Calculated properties

At the DFT-r2SCAN level, La2GaSbO7 (Imma) (temperature: 300) shows a lattice thermal conductivity along [001] at 300 K obtained by solving the BTE with r2SCAN force constants of 3.02 W/(m K).
At the DFT-HSE06 level, RaIn<sub>4</sub>Se<sub>7</sub> (#31) shows a theoretical band gap of 2.03 eV.
According to r2SCAN+DMFT at 600 K with a fixed double counting, paramagnetic, with an assumed rate for phonons, CoZn (#20) (double counting: fixed, bands: r2scan, kelvin: 600) has a ρ<sub>DMFT</sub>(600 K) of 145 μΩ cm.
According to r2SCAN+rVV10, Cs2RuOs(CN)6 (Fm-3m) has a dS/dΩ of the strongest Raman line within 1800–2800 cm⁻¹ of 6271.4 10⁻⁹ per cm and steradian.